r2SCAN meta-GGA gives MgO3V (P-1) a net moment of 0.00 μB/atom.
band alignment (HSE06, as a correction to r2SCAN+rVV10) predicts that the (10-10) surface of Cd(OH)Cl (P63mc) (against: Si) has a barrier for electrons from silicon by HSE06 at the most stable face of 0.02 eV, a barrier for holes from silicon by HSE06 at the most stable face of 2.90 eV and a limiting barrier from silicon by HSE06 of 0.02 eV.
r2SCAN meta-GGA gives AuCa2Pd (Fm-3m) a shear modulus of 24 GPa and a Young's modulus of 63 GPa.
r2SCAN meta-GGA predicts that CaCrO4 (I41/amd) has a mean surface energy of the equilibrium shape of 0.45 J/m², a share of the equilibrium shape on its main form of face of 67 %, a flatness of the equilibrium shape of 1, an elongation of the equilibrium shape of 1.76, a sphericity of the equilibrium shape of 0.83 and a formation energy of a 5 nm particle of -2.474 eV per atom.
r2SCAN meta-GGA predicts that yttrium(III) selenide (Y2Se3) (Ia-3) has a density of 4.73 g/cm³, an energy above competing phases of 17 meV/atom and a cohesive energy of 5.35 eV/atom. In the lab, Y2Se3 (Fddd) shows a density of 5.13 g/cm³.
RPBE predicts that Ni2Ga2Al (P-3m1) (slab: large) (remark: −1.11 eV and −1.21 eV on other faces) has an adsorption energy of CO by RPBE of -0.38 eV.
r2SCAN meta-GGA predicts that ordered Cs0.5Li0.5CaReO5 (Cmcm) has an elongation of the equilibrium shape of 1 and a share of the equilibrium shape on its main form of face of 86 %.
HSE06 hybrid DFT predicts that LiN5Sc2Ti2 (C2) has a calculated least direct gap of 2.07 eV, a density of 4.30 g/cm³ and an energy above competing phases of 50 meV/atom.
r2SCAN meta-GGA predicts that the (110) surface of OsZr (Pm-3m) has a surface energy of 2.53 J/m2.
G0W0@r2SCAN gives Hf2O7Sr3 (Ccce) a calculated band gap by G0W0 of 6.32 eV.
r2SCAN meta-GGA gives the (210) surface of Al4BaS7 (Pmn2_1) a surface energy of 0.62 J/m2.
r2SCAN meta-GGA predicts that O11Sr4Ti4 (Amm2) has a volume of 12.6 Å³/atom.
the study of a magnetic slab (r2SCAN) gives inverse Heusler CoMn2Si a rise of the most magnetic element's moment at the face of 1.32 μB.
HSE06 hybrid DFT predicts that O41Te20 (P1) has a calculated band gap of 4.05 eV.
r2SCAN meta-GGA gives GeInNaO4 (Pnma) a shear modulus of 55 GPa and a Young's modulus of 141 GPa.
r2SCAN meta-GGA gives the (111) surface of ordered Hf0.5Zr0.5O2 (P2_1) a surface energy of 1.43 J/m2.